First-principles data

amorphous In-Zn mixed oxide with a molar In-to-Zn ratio of 5:1, O atom (bonded to 3 In; 2.98 Å from the defect) at an O vacancy holding one H (charge +1; as H on metal; the missing O was bonded to 2 In and 2 Zn; nearest metals Zn at 1.9 Å, In at 2.2 Å, In at 2.3 Å, Zn at 2.7 Å and In at 3.8 Å) by DFT-r2SCAN (remark: not checked against measurements; a learned potential made the glass; without the cell's charged background, about 0.2 eV higher per unit of positive charge; with the core hole its sign may differ) -> initial-state oxygen 1s core-electron binding energy minus its mean value in the film without defects -0.40 eV, change in the atom's initial-state O 1s binding energy on introducing the defect 0.09 eV